Computed values

r2SCAN+rVV10 run on α-cristobalite SiO2(101) slab bearing 4.9 single silanols (≡Si-OH) per square nanometer of surface, band of the Si-O stretch of OH bonded to Hf and Si (one mode per cell) at the reacting site before the step O-HfBr3* + H → O-HfBr2* + HBr (earlier: HfBr4 binds at O-H and loses Br as HBr), 1.6 nm² supercell finished: d_avg of the bonds involved in the stretching mode = 1.677 Å, bond-projected interatomic force constant in Cartesian coordinates = 18.4 eV/Å²